{"compound": "PbCdTe2(11-20) surface", "space_group": "R-3m", "system": "film 4.5 angstroms in thickness", "method": "RPBE", "VBM depth below vacuum [eV]": 4.74}
{"compound": "GaAlP2(100) surface", "space_group": "P-4m2", "system": "film 13.6 angstroms in thickness", "method": "HSE06@PBE", "VBM depth below vacuum [eV]": 5.98}